DFT results

The (110) face of PtBeBr6 (C2221) was studied in DFT (r2SCAN) (remark: perhaps lowered by a distortion), where its surface energy γ equals 0.02 J m-2.
Within r2SCAN+U, the (1-10) face of Mn8Ca6Na2H3Si15BO45 (P1) is found to have a surface energy γ of 0.83 J m-2.